We ran r2SCAN+rVV10 on BP(111)A grown on MoSe₂(0001), fit 2 and found that its W_sep is 0.648 J m⁻², its shortest film–substrate distance is 2.15 Å and its interface dipole potential is 0.000532 eV.